DFT results

Within r2SCAN, Sr₂Ir₃Ge₅ [#72] is found to have a principal component of the electric field gradient at the strontium site of 1.28 ×10²¹ V/m², an asymmetry parameter of the electric field gradient at Sr of 0.40, a Sr quadrupolar coupling constant CQ (absolute value) of 9.44 MHz and a highest nuclear quadrupole resonance frequency of strontium of 1.55 MHz.
The 99Ru Mössbauer spectrum of YTiRu₂ [#123] was studied in r2SCAN, where its Ru Mössbauer isomer shift with respect to ruthenium metal equals -0.07 mm/s, its quadrupolar coupling constant at the Ru nucleus equals 0.16 mm/s, its principal component of the electric field gradient at the ruthenium site equals 2.07 ×10²¹ V/m² and its asymmetry parameter of the electric field gradient at Ru equals 0.00.
Within r2SCAN, Hf₃NiZn₂Al₃ [#189] is found to have an Im ε_inter at ħω = 3 eV of 13 and an Im ε_inter at ħω = 5 eV of 9.7.
Cs₃TiF₇ [#127] was studied in r2SCAN, where its electron effective mass for density of states calculations equals 36 m_e, its conduction-band effective DOS at 300 K equals 5.4e+21 cm⁻³, its energy of the next conduction band above the lowest one equals 0.00 eV, its effective hole mass equals 3.3 m_e, its DOS effective mass m*_DOS (holes) equals 16 m_e and its effective density of states at the valence band edge at 300 K equals 1.7e+21 cm⁻³.